{"compound": "Zn2P2Se6", "space_group": "C2/m, #12", "method": "r2SCAN+rVV10", "mean atomic volume [A^3/atom]": 23.0}
{"compound": "Ga8V7SbO24", "space_group": "C2/m", "method": "r2SCAN+U", "calculated bandgap [eV]": 0.00}
{"compound": "Y2SrTe4", "space_group": "P2/m, #10", "system": "(111) surface plane", "method": "r2SCAN+rVV10", "surface energy per unit area [J m⁻²]": 0.44}
{"compound": "Hf11N12", "space_group": "P-1", "method": "r2SCAN", "formation energy from the elements [eV per atom]": -1.94}
{"compound": "ZrRhSb", "space_group": "F-43m", "method": "r2SCAN+rVV10", "calculated bandgap [eV]": 1.31}
{"compound": "TaHfN", "space_group": "P3m1, #156", "method": "r2SCAN", "area-weighted mean surface energy from the Wulff construction [J m⁻²]": 2.29, "percentage of total facet area from the dominant form in the equilibrium morphology [%]": 76.8, "equilibrium morphology flatness": 1, "elongation of the equilibrium crystal habit": 1.15, "Wulff shape sphericity Ψ": 0.88, "formation energy of a 5 nm nanoparticle [eV per atom]": -0.925}
{"compound": "Ti4AlSiN2", "space_group": "P-6m2", "method": "r2SCAN", "calculated density [g/cm³]": 4.50, "energy relative to competing phases [meV atom⁻¹]": 52, "E_coh [eV per atom]": 5.87, "Fermi-level density of states [per eV per atom]": 0.46}
{"compound": "Sn3Ca9O2", "space_group": "P-3m1, #164", "method": "r2SCAN+rVV10", "calculated density [g/cm³]": 3.61, "energy relative to competing phases [meV atom⁻¹]": 18, "E_coh [eV per atom]": 4.04}
{"compound": "Ta2LaSrO3N3", "space_group": "P1, #1", "method": "the study of doping limits (r2SCAN+rVV10, against HSE06's band edges)", "n-type doping limit below the conduction band minimum [eV]": 0.49, "p-type pinning energy relative to the VBM [eV]": 1.48}
{"compound": "Bi2SrTe4", "space_group": "R-3m, #166", "method": "HSE06", "calculated bandgap [eV]": 1.12}
{"compound": "MnZn3Hg8Se12", "space_group": "P1, #1", "method": "r2SCAN+rVV10", "formation energy from the elements [eV per atom]": -0.43}
{"compound": "Zn2HgMg2Se5", "space_group": "I-4m2, #119", "method": "r2SCAN+rVV10", "shallow-donor binding energy in the hydrogenic effective-mass approximation [meV]": 20.5, "aB* of a hydrogen-like donor [angstrom]": 33.7, "static relative permittivity εr screening a point charge": 10.5}